pristine W(110), ordered monolayer of the carboxylic acid C7H5F9O2 (R-COOH → RCOO* + ½ H2, R = 1H,1H,2H,2H-perfluorohexyl), packing density 2.83 molecules/nm², 1 per supercell / BEEF-vdW on rev-vdW-DF2 geometries (remark: not checked against measurements) / φ (uncoated substrate): 5.07 eV
bare Ni(111), ordered monolayer of the thiol C12H26S (R-SH → RS* + ½ H2, R = dodecyl), 5.5 molecules per nm², 2 per cell / rev-vdW-DF2 (remark: not checked against measurements) / φ (uncoated substrate): 5.37 eV
adsorbate-free W₂N(001) (tetragonal, β-Mo₂N prototype), ordered monolayer of the amine C12H27N (R-NH2 → RNH2*, R = dodecyl), packing density 3.64 molecules/nm², 2 per supercell / r²SCAN+rVV10 on rev-vdW-DF2 geometries (remark: not checked against measurements) / φ (uncoated substrate): 3.92 eV
pristine Al(111), ordered monolayer of the thiol C11H24S (R-SH → RS* + ½ H2, R = undecyl), packing density 3.63 molecules/nm², 1 per supercell / rev-vdW-DF2 (remark: not checked against measurements) / φ (uncoated substrate): 4.27 eV
adsorbate-free β-phase Mo₂N(001), ordered monolayer of the thiol C18H38S (R-SH → RS* + ½ H2, R = octadecyl), packing density 5.54 molecules/nm², 1 per supercell / r²SCAN+rVV10 on rev-vdW-DF2 geometries (remark: not checked against measurements; r2SCAN+rVV10's magnetism here may be an artefact) / φ (uncoated substrate): 3.81 eV
pristine Ag(111), ordered monolayer of the amine C18H39N (R-NH2 → RNH2*, R = octadecyl), packing density 5.56 molecules/nm², 2 per supercell / BEEF-vdW on rev-vdW-DF2 geometries (remark: not checked against measurements) / φ (uncoated substrate): 4.65 eV
pristine Ir(111), ordered monolayer of the thiol C11H24S (R-SH → RS* + ½ H2, R = undecyl), packing density 3.93 molecules/nm², 1 per supercell / rev-vdW-DF2 (remark: not checked against measurements) / φ (uncoated substrate): 5.78 eV
pristine Rh(111), ordered monolayer of the phosphonic acid C4H11O3P (R-PO(OH)2 → RPO3H* + ½ H2, R = butyl), packing density 3.22 molecules/nm², 1 per supercell / optB88-vdW on rev-vdW-DF2 geometries (remark: not checked against measurements; noisy by about 0.05 eV) / φ (uncoated substrate): 5.46 eV